ordered Mg<sub>0.5</sub>Cd<sub>0.5</sub>S<sub>0.75</sub>Te<sub>0.25</sub> in P3m1, Sb-on-Te substitution, 1-in-4 replacement / HSE / substitution energy 1.62 eV
CoPt<sub>8</sub>(100) surface in I4/mmm, 12.4 Å thick film / vdW-DF2 (remark: doubtful: it includes the strain energy of another functional's geometry) / surface energy per unit area 1.27 J/m²
zincblende zinc sulfide, Nb-on-Zn substitution, 1-in-16 replacement / PET-OMat-S (machine-learned potential) / substitution energy 2.26 eV
Ti<sub>2</sub>VSi<sub>2</sub>Ge(100) surface in Cmmm, 10.6 Å thick film / r²SCAN / WF 4.07 eV
BaPtPd<sub>2</sub>Ga<sub>4</sub> in R-3m, neutral interstitial N, 32-atom simulation cell, with respect to the elemental phases / SG4 (remark: doubtful: it includes the strain energy of another functional's geometry) / energy of formation 0.92 eV
In<sub>2</sub>AlP<sub>3</sub> in C222<sub>1</sub>, neutral Al vacancy, 24-atom simulation cell, with respect to the elemental phases / PET-OMAD-S (machine-learned potential) / energy of formation 4.87 eV
KAuCdSe<sub>2</sub> in P-1, Ba-on-K substitution, 1-in-6 replacement / GGA-PBEsol / substitution energy -0.61 eV
Ti4Ru in R-3m, (10-10) surface, 6.4 Å film / r²SCAN / WF 3.47 eV
Y<sub>2</sub>VO<sub>5</sub> in C2/c, Fe-on-vanadium substitution, 1-in-4 replacement / r²SCAN (remark: doubtful: the cell isn't fully relaxed) / net spin magnetic moment per cell 7 μ_B / largest local spin magnetic moment μ<sub>spin</sub> 3.775 μ_B
Sc2FeAl4Si2 in I4/mmm, neutral Sc vacancy, 36-atom cell, from the pure elements / r²SCAN / energy of formation 3.41 eV
AuSnSb<sub>2</sub>(100) surface in Cmmm, 5.9 Å thick film / r²SCAN (remark: doubtful) / density of states within about 0.2 eV of the Fermi energy 0.458 states/eV per atom
ordered Mg<sub>0.5</sub>Zn<sub>0.5</sub>Ga<sub>2</sub>O<sub>4</sub> in C2/m, neutral Mg-on-Ga antisite defect (4-fold site), 28-atom simulation cell, with respect to the elemental phases / r²SCAN+D3(BJ)-ATM (remark: doubtful: it includes the strain energy of another functional's geometry) / energy of formation 0.24 eV
Pb<sub>3</sub>Hf<sub>2</sub>SnO<sub>9</sub> in P3m1, neutral Hf vacancy (site 2 of 2), periodic cell with 30 atoms / GGA-PBEsol (remark: doubtful: the moment doesn't fit the electron count, so bands are partly filled on this k-mesh) / net spin magnetic moment per cell 2.75 μ_B / largest local spin magnetic moment μ<sub>spin</sub> 0.743 μ_B
CoPt<sub>2</sub>Ni(100) surface in I4/mmm, 7.5 Å thick film / r²SCAN / total magnetic moment per atom 1.00 μB/atom
Ba2Au3Zn4Sn in C222, Ag substituting for Zn (site 2 of 3), 1 in 12 / r²SCAN+rVV10 / substitution energy 0.32 eV
CuAl2AsSe2 in I-4m2, (100) surface, 3.9 Å film / vdW-DF2 / electron affinity (EA) 4.20 eV